When Sm4Co4Al3Sn [No. 186] is calculated with DFT-PBE, the formation energy from the elements is -0.32 eV atom⁻¹.
We ran r2SCAN+rVV10 on Pb2HfTiO6 [No. 25] and found that its formation energy from the elements is -2.70 eV atom⁻¹.